Calculated properties

formula  space group  case  method  remark  result
Sc4PdNi2Cu  R-3m  +1% biaxial strain in the (10-10) plane  MACE-MPA-0 (machine-learned potential)  -  E(ε) − E(0) 1.620 meV/atom; average in-plane stress (tensile positive) 1.520 GPa
Al5PAs4  R3m  -  PBEsol  -  C13 39.54 GPa; C33 145.7 GPa; C44 35.88 GPa; Voigt-Reuss-Hill Poisson ratio ν_VRH 0.270; empirical Vickers hardness estimate 6.153 GPa; aggregate compressional wave velocity V_P 6.113 km/s
rubidium hafnium chloride  P-3m1  lattice parameters set to Rb2TiCl6 values  PBEsol  -  frequency of the lowest Γ-point optical mode (negative values denote imaginary frequencies) 38.40 cm^-1; mean electronic dielectric constant ε_∞ 3.211; direction-averaged n(0) 1.792; Δn (n_e − n_o) -0.031
InGa2N2As  P3m1  +1.2% biaxial strain in the (10-10) plane  r2SCAN  without LO-TO splitting  ω_max(Γ) 626 cm^-1
CdIn2Ni9  P-3m1  lattice parameters set to Pt9CdIn2 values  LDA  -  net magnetization 0.25 μB/atom
As4CdIn2Pb  I-42m  -  PET-OMAD-S (machine-learned potential)  -  Hill-averaged shear modulus G_H 23.20 GPa; Young's modulus E in the Hill approximation 60.22 GPa; C11 69.38 GPa; C12 39.64 GPa; C13 39.73 GPa; C33 69.87 GPa
Cu2Al2Se3S  C2  -  r2SCAN  -  computed VBM–CBM gap 1.67 eV
Al5InP6  P3m1  -  PBEsol  doubtful  κ_L,c(300 K) 13.27 W m⁻¹ K⁻¹
MgSbSe2Br  C2/m  -  PET-OMat-S (machine-learned potential)  without LO-TO splitting  ω_max(Γ) 265 cm^-1
BrCl3Lu2S4Sc2  Fmm2  -  SCAN+rVV10  -  cell volume per atom 24.5 Å³/atom
Ge2S3SeSn2  R3m  [1-100]–[0001] shear strain: +2.25%  PBEsol  -  mean NN distance 2.664 Å; shortest Sn–neighbor distance in the first coordination shell 2.726 Å; longest Sn–X distance (X = first-shell neighbor) 3.123 Å
La4OZn2  I4/mmm  -  HSE12s  -  mean density of states in a window of roughly ±0.2 eV centred on E_F 0.352 states/eV per atom
fluorine  Fmmm  3 GPa  LDA  -  frequency of the lowest Γ-point optical mode (negative values denote imaginary frequencies) -79.51 cm^-1
YHfZr  P3m1  -  PBEsol  -  orientation-averaged ρλ product 9.778 10⁻¹⁶ Ω m²; bulk resistivity × MFP, basal plane 9.802 10⁻¹⁶ Ω m²; ρλ product along [001] 9.730 10⁻¹⁶ Ω m²; Voigt-Reuss-Hill Poisson ratio ν_VRH 0.318; aggregate compressional wave velocity V_P 3.700 km/s; speed of sound (shear waves, polycrystal) 1.911 km/s
Ag2MnSbS4  I-42m  -  HSE06  -  net magnetization 0.50 μB/atom
Se3Ta2  P2_1/m  under biaxial strain of -1.2% in the (100) plane  r2SCAN  -  cell volume per atom 20.0 Å³/atom